At the r2SCAN meta-GGA level, Ge at the In position (Ge$_{In}$) (next to 3 As and 1 P) in CuPt-ordered AsIn$_{2}$P (substitution level 1/14) shows a substitution energy of 1.5 eV.
According to DFT (PBE), a film, in (001) orientation, of PdGe (palladium germanide) (approximately 10 Å thick, with Al on the outermost Ge sites) has a mean distance to the nearest neighbour of 2.498 Å, a height between the outermost atoms of 7.838 Å and a distance from a replaced site to the nearest atom of the rest of the film of 2.460 Å.
According to DFT (PBE), a neutral Si vacancy (site 2 of 2) in YSi2TaO8 (space group I-4m2) (36-atom cell) has a net spin moment of the cell of 4 μB and a largest spin moment on one atom of 0.425 μB.
According to DFT (PBEsol), the (100) face of LaCo$_{2}$B$_{2}$ (lanthanum cobalt boride) (space group I4/mmm, no. 139) (t$_{film}$ = 7.1 Å) has a work function of 3.9 eV.
According to DFT (PBEsol), the (001) face of Ni$_{3}$Sn$_{2}$Bi$_{2}$ intermetallic (space group C2/m, no. 12) (t$_{film}$ = 10.4 Å) has a surface energy of 0.7 J/m2.
At the DFT (PBE) level, the (110) surface of CsCl-type RbBr (space group Pm-3m) (14.4 Å film) shows an ionization potential of 5.0 eV.
At the DFT (PBEsol) level, the (100) surface of SnPbGe2 (space group Pmn21) (8.8 Å film) shows a mean distance to the nearest neighbour of 2.674 Å, a distance between the film's outermost nuclei of 7.395 Å and a shortest distance between two atoms of 2.627 Å.
According to r2SCAN meta-GGA, Pt at the Fe position (Pt$_{Fe}$) in mawbyite (As$_{2}$Fe$_{2}$H$_{2}$O$_{10}$Pb) (doped with 25% platinum) (remark: not the ground state) has a net spin moment of the cell of 14 μB and a largest spin moment on one atom of 3.865 μB.